kesterite CuZn2InS4 by r²SCAN → E_f -0.81 eV atom⁻¹
BiSc6Te3 in P21/m, No. 11 by r²SCAN → E_f -0.88 eV atom⁻¹
Ti4CO in I41md, No. 109 by r²SCAN → E_f -1.38 eV atom⁻¹
Nb2Ru in P-3m1 by r²SCAN → E_f -0.28 eV atom⁻¹
Y16Zr15GeO56 in R-3m by r²SCAN → E_f -3.73 eV atom⁻¹
Ti4SnSe8 in P-3m1 by r²SCAN+rVV10 → E_f -1.17 eV atom⁻¹
ilmenite TiSnO3 by r²SCAN → E_f -2.55 eV atom⁻¹
CdBeS2 in Pna21 by HSE06+D3 → E_f -0.95 eV atom⁻¹
SmZn2Al2 in I4/mmm by r²SCAN → E_f -0.50 eV atom⁻¹
wurtzite SiC by HSE → E_f -0.27 eV atom⁻¹; vs experiment: SiC (β, cubic, F-43m): formation enthalpy = -65.3 kJ/mol, or -0.338 eV/atom (298 K)
SrSc2O4 in Cmcm, No. 63 by r²SCAN+rVV10 → E_f -3.69 eV atom⁻¹
Dy3Sb2Se in Immm, No. 71 by r²SCAN+rVV10 → E_f -1.63 eV atom⁻¹
ordered BeSiSb0.0625As0.9375P in P1, No. 1 by r²SCANh → E_f -0.37 eV atom⁻¹
LaNd2Ir in Pnma, No. 62 by r²SCAN+rVV10 → E_f -0.49 eV atom⁻¹
SnP2Se3S3 in R3, No. 146 by HSE06+D3 → E_f -0.28 eV atom⁻¹
alpha2-Ti3Al by GGA-PBEsol → E_f -0.28 eV atom⁻¹; vs experiment: formation enthalpy = -101.2 kJ/mol (from fcc Al and alpha-Ti)